Within r²SCAN, ScRuH [Pmma] is found to have an interband imaginary permittivity ε″ at 3 eV of 16 and an interband imaginary permittivity ε″ at 5 eV of 9.0.